Calculated properties

We ran r²SCAN+rVV10 on a (10-1) slab of NaGe₂Br₅ (C2) and found that its surface energy is 0.14 J/m2.
We ran r²SCAN on a (22-41) slab of MoV₂N₃ (P-62m) and found that its surface energy is 2.82 J/m2.
We ran r²SCAN+rVV10 on a (110) slab of BaCsAsSe₄ (Pnma) and found that its surface energy is 0.30 J/m2.
When a (01-15) slab of NiCoZr₂GeSb (R3m) (no spin) is calculated with r²SCAN (remark: may be polar), the surface energy is 1.94 J/m2.
When a (211) slab of sillenite Bi₁₂PbO₂₀ is calculated with r²SCAN, the surface energy is 0.54 J/m2.
We ran r²SCAN on a (210) slab of Mg₂₃Sr₆Li (Fm-3m) (remark: perhaps lowered by a distortion) and found that its surface energy is 0.65 J/m2.
When the (110) surface of orthorhombic BeSiN2 (Pna21) is calculated with r²SCAN+rVV10, the surface energy is 2.69 J/m2.
When a (110) slab of LaSiP₃ (Pna2₁) is calculated with r²SCAN, the surface energy is 0.61 J/m2.
We ran r²SCAN+rVV10 on a (100) slab of ordered In₀.₅Ga₀.₃₇₅Al₀.₁₂₅ (I4/mmm) and found that its surface energy is 0.56 J/m2.
We ran r²SCAN+rVV10 on a (001) slab of CuTeSeI (P2₁/c) and found that its surface energy is 0.14 J/m2.
When a (10-11) slab of Tl₆MgCs₆Ge₆ (R-3) is calculated with r²SCAN, the surface energy is 0.14 J/m2.
When the (0001) surface of Zr3BeB5 (P-6m2) is calculated with r²SCAN, the surface energy is 3.32 J/m2.
When a (201) slab of AsTeSe₄ (C2/m) is calculated with r²SCAN+D4 (remark: perhaps lowered by a distortion), the surface energy is 0.22 J/m2.
When a (110) slab of RbCs₂AsTe₃ (C2/c) is calculated with r²SCAN+rVV10, the surface energy is 0.24 J/m2.
We ran r²SCAN on a (0001) slab of CoFeSi₄ (R-3m) and found that its surface energy is 1.49 J/m2.
When the (001) surface of Fe2NiPd (P4/mmm) is calculated with r²SCAN, the surface energy is 2.24 J/m2.
We ran r²SCAN+rVV10 on a (110) slab of Ga₆LiSi (Cmc2₁) (remark: perhaps lowered by a distortion) and found that its surface energy is 1.09 J/m2.
When a (10-12) slab of InY₂B₂ (P-6m2) is calculated with r²SCAN, the surface energy is 1.06 J/m2.
When a (30-31) slab of Cu₅Si₃ (P6₃/mcm) is calculated with r²SCAN (remark: perhaps lowered by a distortion), the surface energy is 0.42 J/m2.
We ran r²SCAN+rVV10 on a (101) slab of monoclinic AgSbS₂ (C2/c) (another cut) and found that its surface energy is 0.46 J/m2.
When a (010) slab of Mg₄Cs₉P₄ (Cmmm) is calculated with r²SCAN, the surface energy is 0.02 J/m2.
We ran r²SCAN on a (001) slab of Cu₂Co₂Ti₃Sb₄ (P-4m2) (no spin) (remark: may be polar) and found that its surface energy is 1.00 J/m2.
When a (10-11) slab of Ni₆ErSi₄ (P-6m2) (no spin) is calculated with r²SCAN, the surface energy is 1.90 J/m2.
When a (101) slab of Be₂GeO₄ (I-42m) is calculated with r²SCAN, the surface energy is 0.85 J/m2.
When a (10-1) slab of SiP₄Se₂ (P-1) is calculated with r²SCAN+rVV10 (remark: perhaps lowered by a distortion), the surface energy is 0.63 J/m2.
We ran r²SCAN+rVV10 on a (0001) slab of Hf₄LiS₇ (R3m) and found that its surface energy is 0.17 J/m2.
When a (301) slab of Zr₃Si₂ (P4/mbm) is calculated with r²SCAN, the surface energy is 2.16 J/m2.
We ran r²SCAN on a (001) slab of ZnK₄SeS₂ (P-1) and found that its surface energy is 0.19 J/m2.
When a (102) slab of Bi₂SnCa (I-42d) is calculated with r²SCAN, the surface energy is 0.19 J/m2.
When a (10-15) slab of GaInPtCa₂As₃ (P-3m1) is calculated with r²SCAN+rVV10, the surface energy is 0.89 J/m2.
When the (111) surface of TiTc2Si (Fm-3m) is calculated with r²SCAN, the surface energy is 2.57 J/m2.
When a (310) slab of PdBa₂ (P4₂/mnm) is calculated with GGA-PBEsol, the surface energy is 0.56 J/m2.